Computed values

| crystal | system | theory | remark | maximum opening diameter after the weakest-bound molecule is lost [Å] | van der Waals surface coverage | largest opening diameter [Å] | mean height of the topmost atoms of the molecules above the surface [Å] |
|---|---|---|---|---|---|---|---|
| Ru (0001), bare | full inhibitor layer of benzoic acid (bound by PhCOOH → C7H5O2* + ½ H2), 1.57 nm² cell, 1.9 molecules per nm² | r2SCAN+rVV10 | - | 7.0 | 0.85 | 2.0 | 2.7 |
| Mo (110), bare | full inhibitor layer of methoxytrimethylsilane (bound by SiMe3(OMe) → SiC4H11O* + ½ H2), 1.54 nm² cell, 2.6 molecules per nm² | r2SCAN+rVV10 | - | 5.6 | 0.87 | 1.8 | 5.8 |
| amorphous HfO2 with 6.7 F per nm² | full inhibitor layer of butanethiol (bound by BuSH + F* → C4H9S* + HF), 1.19 nm² cell, 4.2 molecules per nm² | r2SCAN+rVV10 | one patch of a glass that a learned potential made; sensitive to the site; the full layer is unfavourable at 200 °C and 100 Pa; the slab has a lower form; this layer may not form | 3.6 | 0.96 | 1.1 | 4.4 |
| OH-terminated amorphous SiO$_{2}$ (4.1 OH nm⁻²) | full inhibitor layer of (diethylamino)trimethylsilane (bound by SiMe3(NEt2) + H* → SiC3H9* + C4H11N), 1.45 nm² cell, 2.8 molecules per nm² | r2SCAN+rVV10 | one patch of a glass that a learned potential made; the slab has a lower form | 5.1 | 0.79 | 3.2 | 3.1 |
| clean TiN(100) surface | full inhibitor layer of trichloro(propyl)silane (bound by Si(nPr)Cl3 → SiC3H7Cl2* + Cl*), 1.78 nm² cell, 1.7 molecules per nm² | r2SCAN+rVV10 | its electronic state is in doubt | 5.7 | 0.79 | 3.3 | 5.8 |
| a-Si$_{3}$N$_{4}$ surface bearing 4.3 NH$_{2}$ groups and 4.3 NH groups per nm² | full inhibitor layer of CF3C2H4SH (bound by CF3C2H4SH + NH2* → C3H4SF3* + NH3), 1.16 nm² cell, 3.4 molecules per nm² | r2SCAN+rVV10 | one patch of a glass that a learned potential made; the slab has a lower form; this layer may not form | 4.4 | 0.90 | 1.9 | 4.1 |
| OH-terminated amorphous Al$_{2}$O$_{3}$ (7.2 OH nm⁻²) | full inhibitor layer of acetylacetone (enol) (bound by Hacac + OH* → C5H7O2* + H2O), 1.11 nm² cell, 3.6 molecules per nm² | r2SCAN+rVV10 | one patch of a glass that a learned potential made; the slab has a lower form | 2.4 | 0.92 | 2.2 | 4.0 |
| Cu$_{2}$O(100) with bridging OH at an areal density of 5.6/nm², standing in for copper's native oxide | full inhibitor layer of bis(dimethylamino)dimethylsilane (bound by SiMe2(NMe2)2 + H* → SiC4H12N* + C2H7N), 1.43 nm² cell, 1.4 molecules per nm² | r2SCAN+rVV10 | - | 8.7 | 0.59 | 3.9 | 3.9 |